Computed values

According to WC, ZrMoPt<sub>4</sub>Si<sub>6</sub> [No. 6] (-0.75% uniaxial strain along [001]) has a density of states within about 0.4 eV of the Fermi level of 0.282 states/eV per atom.